First-principles data

Calculations on one C atom filling a single Si vacancy 0.4 Å beneath the Sc-terminated (010) facet of ScSi (axes c < a < b) with RPBE on rescaled rev-vdW-DF2 geometries (remark: the same calculation in rev-vdW-DF2 missed its lab check on pure metals) yield a substitution energy of C for Si (C referenced to gas-phase CH4 minus 2 H2, Si to solid Si) of 3.67 eV.

With r2SCAN, we obtain for Au substituted at the Ta position in non-crystalline Ta50C25N25 (averaged over sites) (remark: not checked against measurements; a learned potential made the glass) a substitutional energy with respect to bulk gold and bulk tantalum of 2.68 eV.

Calculations on one Sb atom filling a single Nb vacancy 1.2 Å beneath the Si-terminated (10-12) facet of NbSi2 (Sb moves off-site on relaxation) with r2SCAN+rVV10 on rescaled rev-vdW-DF2 geometries (remark: the same calculation in rev-vdW-DF2 missed its lab check on pure metals) yield a formation energy of substitutional Sb at the Nb site relative to SbH3(g) − 3/2 H2(g) and Nb(s) of 0.73 eV.

Calculations on Mg in place of one Al atom 4.7 Å below the Al-terminated θ-CuAl2(001) surface with rev-vdW-DF2 (remark: this method missed its lab check on pure metals) yield a Mg_Al defect formation energy with chemical potentials from solid Mg and solid Al of 0.04 eV.

Calculations on Ag in place of one Ni atom 4.2 Å below the Al/Ni-terminated NiAl(110) surface with r2SCAN+rVV10 on rescaled rev-vdW-DF2 geometries (remark: the same calculation in rev-vdW-DF2 missed its lab check on pure metals) yield an E_f(Ag_Ni) vs. solid Ag and FM bulk Ni of 1.86 eV.

Calculations on W in place of one Ta atom 4.0 Å below the Al-terminated Al3Ta(110) surface with r2SCAN+rVV10 on rescaled rev-vdW-DF2 geometries (remark: the same calculation in rev-vdW-DF2 missed its lab check on pure metals) yield a W_Ta defect formation energy with chemical potentials from solid W and solid Ta of 0.64 eV.

With BEEF-vdW on rescaled rev-vdW-DF2 geometries, we obtain for Cu in place of one Ru atom 3.0 Å below the Ru(10-10) surface (remark: the same calculation in rev-vdW-DF2 missed its lab check on pure metals) a Cu_Ru defect formation energy with chemical potentials from solid Cu and solid Ru of 0.93 eV and an E_seg (vs. equivalent site 4.6 Å deep, negative when this site is preferred) of 0.12 eV.

Calculations on substitutional Ta at a lattice site 4.0 Å below the stepped Mo(321) surface with r2SCAN+rVV10 on rescaled rev-vdW-DF2 geometries (remark: the same calculation in rev-vdW-DF2 missed its lab check on pure metals) yield a Ta_Mo defect formation energy with chemical potentials from solid Ta and solid Mo of -0.54 eV.

With rev-vdW-DF2, we obtain for Pd(100) with one Pd atom 3.9 Å below the surface replaced by Mg (remark: this method missed its lab check on pure metals) a Mg_Pd defect formation energy with chemical potentials from solid Mg and solid Pd of -2.14 eV.

With RPBE on rescaled rev-vdW-DF2 geometries, we obtain for Ir(100) with one Ir atom 3.8 Å below the surface replaced by O (O moves off-site on relaxation) (remark: the same calculation in rev-vdW-DF2 missed its lab check on pure metals; the real surface reconstructs, unlike this one) an E_f(O_Ir) referenced to H2O(g) − H2(g) and solid Ir of 4.58 eV.

Calculations on substitutional Mg on one Si site 4.4 Å below the Si-terminated (112) surface of tetragonal WSi2 with RPBE on rescaled rev-vdW-DF2 geometries (remark: the same calculation in rev-vdW-DF2 missed its lab check on pure metals) yield a Mg_Si defect formation energy with chemical potentials from solid Mg and solid Si of 1.51 eV.

Calculations on Sb_Si in IrSi(011) (Si termination, depth 2.7 Å) (b < a < c setting) with RPBE on rescaled rev-vdW-DF2 geometries (remark: the same calculation in rev-vdW-DF2 missed its lab check on pure metals) yield a formation energy of substitutional Sb at the Si site relative to SbH3(g) − 3/2 H2(g) and Si(s) of 0.55 eV.

Calculations on substitutional Ni on one Si site 4.4 Å below the Si-terminated (112) surface of tetragonal MoSi2 with BEEF-vdW on rescaled rev-vdW-DF2 geometries (remark: the same calculation in rev-vdW-DF2 missed its lab check on pure metals) yield a substitution energy relative to bulk Si and ferromagnetic bulk Ni of 1.75 eV.

With RPBE on rescaled rev-vdW-DF2 geometries, we obtain for Pt in place of one Al atom in the top plane of the Al/Rh-terminated RhAl(110) surface (remark: the same calculation in rev-vdW-DF2 missed its lab check on pure metals) a Pt_Al defect formation energy with chemical potentials from solid Pt and solid Al of 1.69 eV and an E_seg (vs. equivalent site 4.3 Å deep, negative when this site is preferred) of -0.90 eV.

Calculations on Ir substituted at the W position in non-crystalline W2N (averaged over sites) with PBEsol on r2SCAN geometries (remark: not checked against measurements; a learned potential made the glass) yield a substitutional energy with respect to bulk iridium and bulk tungsten of -0.43 eV.

With rev-vdW-DF2, we obtain for W in place of one Co atom 3.0 Å below the Co/Si-terminated CoSi(100) surface (remark: this method missed its lab check on pure metals; the clean slab may be magnetic) an E_f(W_Co) vs. solid W and FM bulk Co of 2.19 eV.

Calculations on Ru/Si-terminated CsCl-type RuSi(110) with one Ru atom replaced by Zn at a depth of 2.2 Å with r2SCAN+rVV10 on rescaled rev-vdW-DF2 geometries (remark: the same calculation in rev-vdW-DF2 missed its lab check on pure metals) yield a Zn_Ru defect formation energy with chemical potentials from solid Zn and solid Ru of 2.34 eV and an E_seg (vs. equivalent site 4.2 Å deep, negative when this site is preferred) of -0.76 eV.

With RPBE on rescaled rev-vdW-DF2 geometries, we obtain for W(110) with one W atom 4.4 Å below the surface replaced by B (B moves off-site on relaxation) (remark: the same calculation in rev-vdW-DF2 missed its lab check on pure metals) a formation energy of substitutional B at the W site relative to BH3(g) − 3/2 H2(g) and W(s) of 1.72 eV.

Calculations on Rh(100) with one Rh atom 3.7 Å below the surface replaced by Sn with rev-vdW-DF2 (remark: this method missed its lab check on pure metals) yield a ΔE_sub for host + α-Sn(s) → Sn-substituted host + Rh(s) of -0.46 eV.

With r2SCAN, we obtain for Al substituted at the Ru position in non-crystalline Ru70Ta30 (averaged over sites) (remark: not checked against measurements; a learned potential made the glass) a substitutional energy with respect to bulk aluminum and bulk ruthenium of -0.85 eV.

Calculations on one niobium atom incorporated on the nickel sublattice of NiSi at 4.0 Å below the Ni/Si-terminated (111) face (b < a < c setting) with BEEF-vdW on rescaled rev-vdW-DF2 geometries (remark: the same calculation in rev-vdW-DF2 missed its lab check on pure metals) yield an E_f(Nb_Ni) vs. solid Nb and FM bulk Ni of 1.53 eV.

With r2SCAN+rVV10 on rescaled rev-vdW-DF2 geometries, we obtain for Ga substituting for one Al atom in the top layer of Al/Sc-terminated Al3Sc(111) (remark: the same calculation in rev-vdW-DF2 missed its lab check on pure metals) a formation energy of substitutional Ga at the Al site relative to GaH3(g) − 3/2 H2(g) and Al(s) of -1.78 eV and an E_seg (vs. equivalent site 4.9 Å deep, negative when this site is preferred) of -0.11 eV.

Calculations on one Si atom filling a single Ru vacancy 1.3 Å beneath the Al-terminated (100) facet of RuAl with rev-vdW-DF2 (remark: this method missed its lab check on pure metals) yield a Si_Ru defect formation energy with chemical potentials from solid Si and solid Ru of 1.39 eV and an E_seg (vs. equivalent site 4.3 Å deep, negative when this site is preferred) of 0.70 eV.

With RPBE on rescaled rev-vdW-DF2 geometries, we obtain for one Sb atom filling a single Zr vacancy 1.1 Å beneath the Si-terminated (021) facet of ZrSi2 (axes c < a < b, Sb relaxes off the site) (remark: the same calculation in rev-vdW-DF2 missed its lab check on pure metals) a formation energy of substitutional Sb at the Zr site relative to SbH3(g) − 3/2 H2(g) and Zr(s) of 1.81 eV.

With BEEF-vdW on rescaled rev-vdW-DF2 geometries, we obtain for Sn in place of one Si atom in the top plane of the Co/Si-terminated CoSi2(110) surface (remark: the same calculation in rev-vdW-DF2 missed its lab check on pure metals) a ΔE_sub for host + α-Sn(s) → Sn-substituted host + Si(s) of -0.06 eV and an E_seg (vs. equivalent site 3.8 Å deep, negative when this site is preferred) of -1.78 eV.

Calculations on Ru substituted at the Ti position in non-crystalline Ru50Ti50 (averaged over sites) with PBEsol on r2SCAN geometries (remark: not checked against measurements; a learned potential made the glass; only 1 site gave a value) yield a substitutional energy with respect to bulk ruthenium and bulk titanium of 0.87 eV.

With r2SCAN, we obtain for Mo substituted at the Ir position in non-crystalline Ir45Ta55 (averaged over sites) (remark: not checked against measurements; a learned potential made the glass; only 2 sites gave a value) a substitutional energy with respect to bulk molybdenum and bulk iridium of 1.26 eV.

Calculations on arsenic substituted for one titanium atom lying 4.2 Å beneath the aluminum-terminated (110) surface of gamma TiAl (planes indexed using the cell with four atoms) with rev-vdW-DF2 (remark: this method missed its lab check on pure metals) yield a formation energy of substitutional As at the Ti site relative to AsH3(g) − 3/2 H2(g) and Ti(s) of -0.76 eV.

With r2SCAN+rVV10 on rescaled rev-vdW-DF2 geometries, we obtain for P_Si in PtSi(011) (Si termination, depth 1.9 Å) (b < a < c setting) (remark: the same calculation in rev-vdW-DF2 missed its lab check on pure metals) a formation energy of substitutional P at the Si site relative to PH3(g) − 3/2 H2(g) and Si(s) of 0.70 eV and an E_seg (vs. equivalent site 5.1 Å deep, negative when this site is preferred) of -0.19 eV.

Calculations on Cu(110) with one top-layer Cu atom replaced by Mo with rev-vdW-DF2 (remark: this method missed its lab check on pure metals; magnetic, but relaxed without spin) yield a Mo_Cu defect formation energy with chemical potentials from solid Mo and solid Cu of 2.72 eV and an E_seg (vs. equivalent site 3.7 Å deep, negative when this site is preferred) of 1.00 eV.

With BEEF-vdW on rescaled rev-vdW-DF2 geometries, we obtain for Ta(110) with one Ta atom 2.2 Å below the surface replaced by Mo (remark: the same calculation in rev-vdW-DF2 missed its lab check on pure metals) a Mo_Ta defect formation energy with chemical potentials from solid Mo and solid Ta of -0.31 eV and an E_seg (vs. equivalent site 4.6 Å deep, negative when this site is preferred) of 0.07 eV.

Calculations on Zn in place of one Mo atom 2.4 Å below the Si-terminated Mo3Si(110) surface with BEEF-vdW on rescaled rev-vdW-DF2 geometries (remark: the same calculation in rev-vdW-DF2 missed its lab check on pure metals) yield a Zn_Mo defect formation energy with chemical potentials from solid Zn and solid Mo of 1.50 eV and an E_seg (vs. equivalent site 4.1 Å deep, negative when this site is preferred) of -0.20 eV.